Computed values

Sn₂Bi₂Te₂S₃ (space group Cm) / LDA (remark: doubtful: the cell and its end members may not have kept one structure) / E_mix (ref. Sn₂Bi₂Te₅ and Sn₂Bi₂S₅, both Cm) 36.52 meV/atom